Relaxed structures from a DFT study of Pd on Zn's site in MgZnSe2 (P-4m2)

They can include metastable forms and reference structures, such as a clean host or a free molecule. Learned potentials proposed many of the starting structures, and made any amorphous part.

A periodic cell (Mg12PdSe24Zn11, net moment 2 μB), relaxed in HSE06:
48
Lattice="-4.0806 -8.1612 -5.8158 4.0806 -8.1612 5.8158 -8.1612 4.0806 5.8158" pbc="T T T"
Zn -6.27 -6.121 -2.868
Se -2.042 -8.109 -1.594
Se -2.054 -4.13 -1.594
Se -2.048 -12.231 -1.533
Se -6.138 -8.176 -1.514
Se -6.155 -4.067 -1.516
Mg -0.026 -12.252 0.012
Mg -4.079 -12.236 0.006
Mg -8.145 -8.162 0.046
Mg -4.072 -8.141 -0.037
Mg -4.085 -4.113 -0.039
Mg -8.15 -4.056 0.059
Se -0.205 -14.278 1.541
Se -4.096 -10.18 1.506
Se -0.034 -10.181 1.487
Se -8.125 -6.117 1.55
Se -4.074 -6.127 1.516
Se 0 -6.122 1.497
Se -3.994 -2.063 1.488
Se 0.027 -2.058 1.482
Se -7.97 -2.029 1.582
Pd -10.215 -2.038 2.659
Zn -6.108 -10.198 2.942
Zn -2.06 -10.193 2.899
Zn 1.992 -10.204 2.887
Zn -10.191 -6.113 2.885
Zn -6.086 -6.135 2.944
Zn -2.029 -6.119 2.897
Zn 2.03 -6.122 2.903
Zn -1.983 -2.048 2.9
Zn -5.957 -2.044 2.952
Se -2.05 -8.154 4.29
Se 2.015 -8.169 4.285
Se -6.072 -4.089 4.322
Se -2.03 -4.083 4.293
Se -6.087 0 4.327
Se -6.125 -12.221 4.36
Se -6.109 -8.171 4.35
Mg -0.017 -8.157 5.822
Mg 4.038 -8.145 5.832
Mg -8.163 -4.058 5.765
Mg -4.046 -4.086 5.849
Mg -8.176 -0.025 5.767
Mg -4.053 -8.168 5.861
Se -0.101 -6.114 7.341
Se -4.102 -6.119 7.368
Se -4.068 -2.046 7.37
Zn -2.089 -6.105 8.784

A periodic cell (Mg12PdSe24Zn11, charge -1, net moment 1 μB), relaxed in HSE06:
48
Lattice="-4.0806 -8.1612 -5.8158 4.0806 -8.1612 5.8158 -8.1612 4.0806 5.8158" pbc="T T T"
Mg -4.129 -8.126 -5.769
Zn -2.03 -10.191 -2.868
Zn -6.262 -6.115 -2.86
Se -2.045 -8.135 -1.623
Se -2.059 -4.083 -1.643
Se -2.042 -12.253 -1.53
Se -6.129 -8.176 -1.503
Se -6.164 -4.065 -1.503
Mg -4.012 -8.163 -0.067
Mg -4.036 -4.085 -0.085
Mg -0.074 -4.078 -0.092
Mg -4.066 -12.242 0.009
Mg -0.016 -12.239 0.036
Mg -8.143 -8.152 0.044
Mg -8.159 -4.035 0.085
Se -0.259 -14.256 1.505
Se -4.105 -10.185 1.517
Se -0.027 -10.156 1.495
Se -8.13 -6.117 1.55
Se -4.067 -6.117 1.48
Se 0.001 -6.113 1.456
Se -3.983 -2.057 1.492
Se 0.048 -2.063 1.482
Se -7.906 -1.999 1.529
Pd -10.207 -1.978 2.43
Zn -2.054 -10.196 2.9
Zn 1.984 -10.175 2.938
Zn -6.077 -6.117 2.914
Zn -2.021 -6.114 2.864
Zn 2.013 -6.112 2.89
Zn -5.956 -2.034 2.948
Zn -1.961 -2.033 2.885
Zn -6.114 -10.19 2.951
Se -6.11 -8.148 4.34
Se -2.056 -8.135 4.277
Se 2.012 -8.125 4.295
Se -6.075 -4.083 4.319
Se -2.017 -4.079 4.283
Se -6.093 0.011 4.337
Se -6.134 -12.212 4.369
Mg -8.22 -4.074 5.723
Mg -0.025 -8.154 5.821
Mg -4.042 -4.074 5.833
Mg -4.064 -8.147 5.872
Se -4.114 -6.085 7.369
Se -0.114 -6.114 7.354
Se -4.069 -2.04 7.362
Zn -2.108 -6.098 8.786

A periodic cell (Mg12PdSe24Zn11, charge -2), relaxed in HSE06:
48
Lattice="-4.0806 -8.1612 -5.8158 4.0806 -8.1612 5.8158 -8.1612 4.0806 5.8158" pbc="T T T"
Mg -4.084 -8.154 -5.771
Zn -2.005 -10.15 -2.777
Zn -6.221 -6.107 -2.829
Se -2.019 -8.053 -1.613
Se -2.06 -4.135 -1.614
Se -1.938 -12.238 -1.469
Se -6.116 -8.177 -1.462
Se -6.191 -4.067 -1.474
Mg -3.964 -8.155 -0.06
Mg -4.029 -4.041 -0.079
Mg -3.999 -12.259 0.013
Mg -0.08 -8.177 -0.05
Mg -8.157 -8.14 0.048
Mg -0.116 -4.073 -0.045
Mg -8.274 -4.003 0.065
Se -0.303 -14.327 1.463
Se -4.089 -10.193 1.508
Se -0.025 -10.179 1.535
Se -8.169 -6.089 1.526
Se -4.045 -6.088 1.47
Se 0.01 -6.121 1.502
Se 0.082 -2.069 1.531
Se -7.795 -2.038 1.463
Se -3.982 -2.043 1.546
Pd -10.17 -1.768 1.903
Zn -6.09 -6.054 2.835
Zn -6.131 -10.19 2.893
Zn -2.06 -10.19 2.939
Zn -2.023 -6.144 2.905
Zn -1.942 -2.024 2.904
Zn 1.976 -10.219 3.002
Zn 2.02 -6.094 2.952
Zn -5.975 -2.021 3.007
Se -6.133 -8.106 4.196
Se -6.17 -12.238 4.271
Se -2.139 -8.139 4.336
Se 2.006 -8.141 4.318
Se -6.087 -4.093 4.344
Se -1.982 -4.085 4.306
Se -6.125 0.031 4.365
Mg -0.058 -8.172 5.823
Mg -4.033 -4.103 5.828
Mg -7.987 -8.23 5.946
Mg -4.275 -8.225 5.926
Se -4.104 -2.05 7.337
Se -4.154 -6.109 7.356
Se -0.088 -6.134 7.356
Zn -2.123 -6.135 8.72

A periodic cell (Mg12PdSe24Zn11, charge +4), relaxed in HSE06:
48
Lattice="-4.0806 -8.1612 -5.8158 4.0806 -8.1612 5.8158 -8.1612 4.0806 5.8158" pbc="T T T"
Zn -6.318 -6.093 -2.711
Se -2.112 -8.171 -1.728
Se -2.034 -4.074 -1.733
Se -6.153 -8.206 -1.561
Se -2.054 -12.258 -1.496
Se -6.144 -4.017 -1.484
Mg -4.189 -8.161 0.043
Mg -4.134 -4.144 0.027
Mg -8.136 -8.192 0.065
Mg -8.169 -4.113 0.057
Se -4.072 -10.194 1.51
Se -0.051 -10.173 1.518
Se -4.061 -6.148 1.522
Se -0.031 -6.138 1.529
Se -4.083 -2.069 1.478
Se -0.062 -2.079 1.48
Se -8.121 -6.133 1.563
Se -0.077 -14.266 1.708
Se -8.123 -2.007 1.767
Zn -10.221 -6.317 2.735
Zn -6.097 -10.19 2.911
Zn -2.09 -10.153 2.924
Zn -6.067 -6.177 2.941
Zn -2.056 -6.146 2.944
Zn -2.065 -2.104 2.92
Pd -10.225 -2.045 2.86
Zn -5.898 -2.067 3.091
Se -6.081 -12.196 4.345
Se -6.099 -8.192 4.341
Se -2.05 -8.171 4.333
Se 2.038 -8.146 4.331
Se -6.117 -4.133 4.311
Se -2.06 -4.104 4.283
Se -6.069 0.025 4.289
Mg -8.139 -8.093 5.79
Mg -4.075 -8.078 5.821
Mg -0.024 -8.15 5.833
Mg -4.054 -4.06 5.833
Mg -0.043 -4.052 5.814
Mg -8.146 -4.05 5.801
Mg -8.098 -0.065 5.803
Mg -8.129 4.04 5.798
Se 0.02 -6.096 7.329
Se -4.015 -6.094 7.387
Se -4.071 -2.055 7.387
Zn -6.121 -5.92 8.554
Zn -6.13 -2.045 8.672
Zn -1.984 -6.061 8.785

A periodic cell (Mg12PdSe24Zn11, charge +3, net moment 1 μB), relaxed in HSE06:
48
Lattice="-4.0806 -8.1612 -5.8158 4.0806 -8.1612 5.8158 -8.1612 4.0806 5.8158" pbc="T T T"
Zn -6.335 -6.1 -2.738
Se -2.092 -8.134 -1.72
Se -2.053 -4.111 -1.726
Se -2.05 -12.249 -1.509
Se -6.154 -8.202 -1.546
Se -6.161 -4.018 -1.491
Mg -4.159 -8.144 0
Mg -4.128 -4.144 -0.008
Mg -8.138 -8.187 0.052
Mg -8.172 -4.097 0.06
Se -4.077 -10.179 1.494
Se -0.06 -10.163 1.487
Se -4.058 -6.142 1.511
Se -0.029 -6.138 1.506
Se -4.038 -2.072 1.458
Se -0.04 -2.086 1.466
Se -8.108 -6.13 1.554
Se -0.127 -14.268 1.705
Se -8.057 -2.009 1.743
Zn -10.206 -6.267 2.742
Pd -10.215 -2.042 2.761
Zn -6.097 -10.188 2.913
Zn -2.087 -10.159 2.909
Zn -6.061 -6.165 2.938
Zn -2.049 -6.135 2.927
Zn -2.04 -2.088 2.908
Zn -5.881 -2.057 3.047
Se -6.097 -8.187 4.344
Se -2.054 -8.168 4.319
Se 2.033 -8.153 4.313
Se -6.084 -4.119 4.307
Se -2.045 -4.096 4.28
Se -6.068 0.017 4.3
Se -6.096 -12.192 4.352
Mg -8.144 -8.118 5.799
Mg -4.069 -8.096 5.832
Mg -0.028 -8.147 5.826
Mg -4.041 -4.062 5.831
Mg -0.038 -4.056 5.816
Mg -8.141 -4.04 5.754
Mg -8.12 -0.066 5.765
Mg -8.145 4.056 5.811
Se -0.024 -6.099 7.332
Se -4.037 -6.096 7.378
Se -4.067 -2.05 7.379
Zn -6.14 -5.972 8.561
Zn -6.133 -2.044 8.663
Zn -2.016 -6.071 8.791

A periodic cell (Mg12PdSe24Zn11, charge +4), relaxed in DD-RSH-CAM:
48
Lattice="-4.0806 -8.1612 -5.8158 4.0806 -8.1612 5.8158 -8.1612 4.0806 5.8158" pbc="T T T"
Zn -6.329 -6.087 -2.687
Se -2.118 -8.146 -1.732
Se -2.025 -4.102 -1.739
Se -2.049 -12.253 -1.476
Se -6.158 -8.211 -1.548
Se -6.149 -4.006 -1.461
Mg -4.198 -8.157 0.042
Mg -4.136 -4.15 0.024
Mg -8.135 -8.194 0.069
Mg -8.173 -4.113 0.064
Se -4.072 -10.191 1.488
Se -0.058 -10.169 1.499
Se -8.116 -6.133 1.546
Se -4.057 -6.149 1.507
Se -0.035 -6.139 1.513
Se -4.09 -2.073 1.455
Se -0.072 -2.083 1.458
Se -0.074 -14.27 1.708
Se -8.132 -2.001 1.775
Zn -10.223 -6.323 2.719
Pd -10.23 -2.046 2.844
Zn -6.098 -10.189 2.904
Zn -2.093 -10.149 2.922
Zn -6.065 -6.182 2.941
Zn -2.056 -6.149 2.948
Zn -2.071 -2.11 2.919
Zn -5.884 -2.072 3.108
Se -6.117 -4.141 4.331
Se -2.06 -4.106 4.3
Se -6.066 0.03 4.301
Se -6.079 -12.188 4.363
Se -6.097 -8.198 4.36
Se -2.052 -8.174 4.355
Se 2.038 -8.149 4.352
Mg -8.135 -8.089 5.791
Mg -4.076 -8.073 5.825
Mg -0.025 -8.149 5.835
Mg -4.053 -4.062 5.835
Mg -8.143 -4.045 5.801
Mg -0.043 -4.048 5.81
Mg -8.089 -0.071 5.806
Mg -8.128 4.034 5.796
Se 0.032 -6.092 7.31
Se -4.005 -6.094 7.373
Se -4.074 -2.058 7.369
Zn -6.12 -5.912 8.539
Zn -6.131 -2.045 8.672
Zn -1.976 -6.054 8.787

A periodic cell (Mg12PdSe24Zn11, charge +3, net moment 1 μB), relaxed in DD-RSH-CAM:
48
Lattice="-4.0806 -8.1612 -5.8158 4.0806 -8.1612 5.8158 -8.1612 4.0806 5.8158" pbc="T T T"
Zn -6.359 -6.097 -2.707
Se -2.087 -8.091 -1.721
Se -2.051 -4.157 -1.728
Se -2.048 -12.237 -1.496
Se -6.152 -8.208 -1.532
Se -6.161 -4.008 -1.471
Mg -4.167 -8.138 0.004
Mg -4.136 -4.151 0.003
Mg -8.136 -8.188 0.055
Mg -8.176 -4.101 0.056
Se -4.049 -2.076 1.44
Se -0.051 -2.088 1.44
Se -4.075 -10.176 1.474
Se -0.066 -10.164 1.467
Se -8.106 -6.127 1.535
Se -4.057 -6.144 1.506
Se -0.025 -6.137 1.502
Se -0.13 -14.271 1.693
Se -8.061 -2.009 1.741
Zn -10.213 -6.278 2.718
Pd -10.221 -2.043 2.732
Zn -6.099 -10.186 2.903
Zn -2.091 -10.151 2.907
Zn -6.066 -6.167 2.942
Zn -2.046 -6.136 2.937
Zn -2.048 -2.095 2.904
Zn -5.855 -2.06 3.079
Se -2.052 -8.169 4.342
Se 2.027 -8.165 4.331
Se -6.085 -4.126 4.331
Se -2.043 -4.096 4.299
Se -6.066 0.025 4.315
Se -6.095 -12.187 4.361
Se -6.097 -8.191 4.359
Mg -8.149 -8.106 5.787
Mg -4.071 -8.085 5.83
Mg -0.024 -8.147 5.831
Mg -4.037 -4.067 5.838
Mg -0.029 -4.054 5.81
Mg -8.132 -4.031 5.771
Mg -8.107 -0.076 5.776
Mg -8.151 4.042 5.793
Se -0.008 -6.093 7.311
Se -4.03 -6.099 7.366
Se -4.072 -2.052 7.362
Zn -6.141 -5.959 8.539
Zn -6.128 -2.046 8.677
Zn -2.005 -6.066 8.783

A periodic cell (Mg12PdSe24Zn11, charge +2, net moment 2 μB), relaxed in DD-RSH-CAM:
48
Lattice="-4.0806 -8.1612 -5.8158 4.0806 -8.1612 5.8158 -8.1612 4.0806 5.8158" pbc="T T T"
Zn -6.301 -6.103 -2.742
Se -2.073 -8.202 -1.715
Se -2.073 -4.037 -1.702
Se -2.036 -12.265 -1.482
Se -6.14 -8.205 -1.524
Se -6.166 -4.019 -1.466
Mg -4.098 -12.222 0
Mg -8.14 -8.195 0.033
Mg -4.124 -8.15 -0.023
Mg -4.117 -4.125 -0.014
Mg -8.185 -4.104 0.065
Se -0.037 -2.093 1.443
Se -4.078 -10.176 1.48
Se -0.061 -10.149 1.466
Se -8.107 -6.15 1.52
Se -4.052 -6.14 1.485
Se -0.024 -6.134 1.479
Se -4.059 -2.066 1.454
Se -0.076 -14.267 1.67
Se -8.108 -2.027 1.686
Zn -10.204 -6.3 2.753
Zn -6.106 -10.188 2.909
Zn -2.081 -10.16 2.91
Zn -6.067 -6.16 2.925
Zn -2.039 -6.135 2.921
Zn -2.039 -2.083 2.895
Pd -10.218 -2.037 2.86
Zn -5.925 -2.055 3.039
Se -2.06 -8.165 4.345
Se 2.035 -8.134 4.343
Se -6.083 -4.119 4.32
Se -2.032 -4.094 4.295
Se -6.084 0.018 4.317
Se -6.105 -12.2 4.356
Se -6.099 -8.181 4.352
Mg -8.15 -4.044 5.748
Mg -8.141 -8.116 5.816
Mg -0.02 -8.144 5.83
Mg -4.039 -4.067 5.827
Mg -8.149 -0.057 5.753
Mg -8.148 4.058 5.823
Mg -4.083 -8.105 5.856
Se -0.006 -6.097 7.325
Se -4.043 -6.087 7.353
Se -4.073 -2.052 7.351
Zn -6.144 -5.94 8.579
Zn -6.132 -2.043 8.69
Zn -2.02 -6.078 8.773

A periodic cell (Mg12PdSe24Zn11, charge +1, net moment 3 μB), relaxed in DD-RSH-CAM with forces of up to 0.14 eV/Å left:
48
Lattice="-4.0806 -8.1612 -5.8158 4.0806 -8.1612 5.8158 -8.1612 4.0806 5.8158" pbc="T T T"
Zn -6.161 -6.115 -2.859
Pd -2.045 -6.121 -2.901
Se -2.037 -12.24 -1.503
Se -6.123 -8.171 -1.513
Se -2.051 -8.173 -1.537
Se -6.13 -4.063 -1.495
Se -2.051 -4.068 -1.537
Mg -4.116 -8.153 0.014
Mg -8.176 -4.103 0
Mg -4.111 -4.096 0.018
Se 0.002 -14.275 1.527
Se -4.077 -10.197 1.497
Se -0.021 -10.191 1.495
Se -8.146 -6.126 1.507
Se -4.07 -6.126 1.507
Se -0.009 -6.124 1.504
Se -8.167 -2.036 1.536
Se -4.088 -2.046 1.497
Se -0.018 -2.05 1.488
Zn -10.204 -6.173 2.843
Zn -6.119 -10.199 2.898
Zn -2.056 -10.186 2.912
Zn -6.107 -6.129 2.912
Zn -2.04 -6.125 2.921
Zn -2.048 -2.054 2.91
Zn -6.077 -2.042 2.958
Se -6.116 -12.231 4.311
Se -6.114 -8.168 4.309
Se -2.048 -8.164 4.326
Se 2.039 -8.161 4.32
Se -6.115 -4.09 4.312
Se -2.039 -4.083 4.308
Se -6.115 0.009 4.313
Mg -0.007 -8.156 5.823
Mg -8.144 -8.13 5.795
Mg -4.092 -8.126 5.813
Mg -8.138 -4.064 5.815
Mg -4.07 -4.075 5.818
Mg -0.006 -4.075 5.814
Mg -8.139 -0.02 5.816
Mg -4.075 -0.008 5.821
Mg -8.146 4.058 5.798
Se -4.067 -6.111 7.329
Se 0.01 -6.113 7.321
Se -4.082 -2.041 7.325
Zn -6.127 -6.066 8.664
Zn -2.027 -6.111 8.731
Zn -6.12 -2.041 8.713

A periodic cell (Mg12PdSe24Zn11, net moment 2 μB), relaxed in DD-RSH-CAM:
48
Lattice="-4.0806 -8.1612 -5.8158 4.0806 -8.1612 5.8158 -8.1612 4.0806 5.8158" pbc="T T T"
Zn -6.268 -6.122 -2.865
Se -2.041 -8.099 -1.578
Se -2.054 -4.14 -1.577
Se -2.053 -12.231 -1.522
Se -6.137 -8.178 -1.499
Se -6.149 -4.067 -1.504
Mg -4.079 -12.236 0.005
Mg -0.034 -12.247 0.008
Mg -8.144 -8.162 0.046
Mg -4.069 -8.142 -0.037
Mg -4.081 -4.112 -0.038
Mg -8.143 -4.06 0.054
Se -0.206 -14.278 1.519
Se -4.096 -10.18 1.491
Se -0.032 -10.181 1.473
Se -8.126 -6.117 1.536
Se -4.075 -6.128 1.501
Se -0.001 -6.122 1.481
Se -3.997 -2.063 1.473
Se 0.028 -2.059 1.468
Se -7.97 -2.03 1.561
Pd -10.215 -2.038 2.669
Zn -6.107 -10.198 2.942
Zn -2.059 -10.192 2.897
Zn 1.992 -10.21 2.893
Zn -10.193 -6.108 2.891
Zn -6.087 -6.136 2.945
Zn -2.029 -6.118 2.896
Zn 2.028 -6.122 2.902
Zn -1.984 -2.048 2.899
Zn -5.959 -2.044 2.955
Se -2.045 -8.154 4.302
Se 2.011 -8.17 4.296
Se -6.074 -4.091 4.337
Se -2.031 -4.082 4.308
Se -6.088 0.002 4.342
Se -6.125 -12.219 4.379
Se -6.109 -8.172 4.37
Mg -0.016 -8.157 5.822
Mg 4.031 -8.149 5.828
Mg -8.166 -4.059 5.765
Mg -4.046 -4.086 5.849
Mg -8.179 -0.025 5.767
Mg -4.047 -8.165 5.857
Se -0.098 -6.114 7.327
Se -4.102 -6.12 7.354
Se -4.067 -2.046 7.356
Zn -2.089 -6.103 8.784

A periodic cell (Mg12PdSe24Zn11, charge -1, net moment 1 μB), relaxed in DD-RSH-CAM:
48
Lattice="-4.0806 -8.1612 -5.8158 4.0806 -8.1612 5.8158 -8.1612 4.0806 5.8158" pbc="T T T"
Zn -2.031 -10.189 -2.872
Zn -6.257 -6.118 -2.865
Se -2.045 -8.146 -1.59
Se -2.058 -4.072 -1.607
Se -2.051 -12.25 -1.522
Se -6.13 -8.177 -1.488
Se -6.155 -4.068 -1.497
Mg -4.017 -8.162 -0.062
Mg -4.039 -4.084 -0.079
Mg -0.069 -4.079 -0.088
Mg -4.068 -12.242 0.011
Mg -0.029 -12.235 0.028
Mg -8.144 -8.152 0.045
Mg -8.146 -4.039 0.076
Se 0.001 -6.113 1.444
Se -0.264 -14.258 1.472
Se -4.105 -10.186 1.503
Se -0.028 -10.158 1.48
Se -8.128 -6.116 1.535
Se -4.069 -6.117 1.468
Se -3.984 -2.056 1.48
Se 0.047 -2.062 1.466
Se -7.902 -2 1.498
Pd -10.209 -1.977 2.46
Zn -2.054 -10.196 2.9
Zn 1.984 -10.177 2.936
Zn -6.077 -6.118 2.917
Zn -2.021 -6.111 2.863
Zn 2.013 -6.112 2.888
Zn -5.961 -2.033 2.944
Zn -1.961 -2.033 2.886
Zn -6.113 -10.19 2.954
Se -2.047 -8.132 4.285
Se 2.003 -8.127 4.303
Se -6.075 -4.083 4.332
Se -2.017 -4.079 4.298
Se -6.134 -12.21 4.389
Se -6.111 -8.149 4.361
Se -6.092 0.01 4.351
Mg -8.214 -4.074 5.728
Mg -0.025 -8.154 5.824
Mg -4.042 -4.075 5.832
Mg -4.051 -8.144 5.862
Mg 4.02 -8.13 5.853
Se -0.115 -6.114 7.34
Se -4.067 -2.041 7.348
Se -4.113 -6.086 7.353
Zn -2.108 -6.096 8.789

A periodic cell (Mg12PdSe24Zn11, charge -2), relaxed in DD-RSH-CAM:
48
Lattice="-4.0806 -8.1612 -5.8158 4.0806 -8.1612 5.8158 -8.1612 4.0806 5.8158" pbc="T T T"
Mg -4.093 -8.155 -5.77
Zn -2.006 -10.143 -2.78
Zn -6.215 -6.111 -2.835
Se -2.019 -8.045 -1.598
Se -2.061 -4.141 -1.593
Se -1.946 -12.235 -1.462
Se -6.185 -4.072 -1.466
Se -6.116 -8.178 -1.447
Mg -3.964 -8.152 -0.061
Mg -0.079 -8.174 -0.05
Mg -4.03 -4.044 -0.077
Mg -4 -12.258 0.014
Mg -8.158 -8.141 0.047
Mg -0.114 -4.077 -0.046
Mg -8.262 -4.006 0.064
Se -0.292 -14.326 1.453
Se -4.089 -10.192 1.493
Se -0.023 -10.178 1.519
Se -8.168 -6.092 1.513
Se -4.048 -6.09 1.459
Se 0.01 -6.121 1.49
Se 0.083 -2.071 1.514
Se -7.807 -2.038 1.453
Se -3.983 -2.044 1.532
Pd -10.17 -1.759 1.9
Zn -6.091 -6.054 2.84
Zn -6.13 -10.19 2.896
Zn -2.059 -10.191 2.939
Zn -2.024 -6.141 2.904
Zn -1.941 -2.023 2.904
Zn 1.977 -10.227 3.001
Zn 2.021 -6.096 2.95
Zn -5.982 -2.022 3.001
Se -6.134 -8.109 4.221
Se -6.17 -12.236 4.293
Se -2.131 -8.137 4.344
Se 2 -8.146 4.328
Se -1.981 -4.083 4.321
Se -6.088 -4.091 4.358
Se -6.125 0.028 4.377
Mg -0.057 -8.172 5.825
Mg -4.034 -4.102 5.826
Mg -8.003 -8.228 5.944
Mg -4.259 -8.222 5.924
Se -4.154 -6.108 7.341
Se -0.089 -6.133 7.344
Se -4.102 -2.05 7.323
Zn -2.124 -6.135 8.724
